{"formula": "Hf₂TaSe₆", "sg": "R-3, no. 148", "case": "-0.8% biaxial strain in the (0001) plane", "xc": "r2SCAN+D3(BJ)", "theoretical bandgap energy [eV]": 0.0}
{"formula": "LiMgLa₂Ru₂Si₄", "sg": "C222, no. 21", "case": "+3% biaxial strain in the (001) plane", "xc": "PBEsol+DMFT", "theoretical bandgap energy [eV]": 0.0}
{"formula": "C₂Cl₂FNS", "sg": "P2₁2₁2₁, no. 19", "case": "+3.6% biaxial strain in the (001) plane", "xc": "r2SCAN+D3(BJ)", "theoretical bandgap energy [eV]": 4.0}
{"formula": "Cu2CrSe4", "sg": "I-42m", "case": "+2% uniaxial strain along [001], other dimensions held", "xc": "hybrid DFT (HSE06)", "theoretical bandgap energy [eV]": 0.9}
{"formula": "lead metasilicate (PbSiO₃)", "sg": "Pm-3m, no. 221", "xc": "GAM", "theoretical bandgap energy [eV]": 1.0}
{"formula": "Ca₃GeSe₄", "sg": "P4/mmm, no. 123", "xc": "sX-LDA", "theoretical bandgap energy [eV]": 1.3}
{"formula": "Zr₃Ni", "sg": "Pm-3n, no. 223", "xc": "DFT (PBEsol)", "theoretical bandgap energy [eV]": 0.0}
{"formula": "Ir4MgZnHf2", "sg": "I4/mmm", "case": "on the lattice of Ir4MgZnAl2", "xc": "hybrid DFT (HSE06)", "theoretical bandgap energy [eV]": 0.0}
{"formula": "Fe₆AlSnC₂", "sg": "P4/mmm, no. 123", "case": "P4/mmm order with 33% unlike pairs", "xc": "DFT (PBEsol)", "remark": "doubtful", "theoretical bandgap energy [eV]": 0.0}
{"formula": "CaIn₂", "sg": "P6₃/mmc, no. 194", "case": "+4.5% biaxial strain in the (11-20) plane, other dimensions held", "xc": "DFT (r2SCAN)", "theoretical bandgap energy [eV]": 0.0}
{"formula": "YTeF", "sg": "P4/nmm, no. 129", "xc": "hybrid DFT (HSE06)", "theoretical bandgap energy [eV]": 1.0}
{"formula": "C₄H₅NO₄S", "sg": "P-1, no. 2", "case": "-1% biaxial strain in the (100) plane", "xc": "GW (G₀W₀@r2SCAN)", "theoretical bandgap energy [eV]": 6.6}
{"formula": "Lu₃SbO₃", "sg": "C2/m, no. 12", "case": "on the lattice of Gd3SbO3", "xc": "HISS", "theoretical bandgap energy [eV]": 0.8}
{"formula": "Pb₂Cd₃Se₃Te₂", "sg": "R3m, no. 160", "xc": "WC", "theoretical bandgap energy [eV]": 0.9}
{"formula": "dicobalt arsenide (Co₂As)", "sg": "I4/mmm, no. 139", "xc": "HSEsol", "theoretical bandgap energy [eV]": 0.0}
{"formula": "SrPb₂SnTe₃S", "sg": "Pm, no. 6", "case": "+2% uniaxial strain along [100], other dimensions held", "xc": "LAK", "theoretical bandgap energy [eV]": 1.1}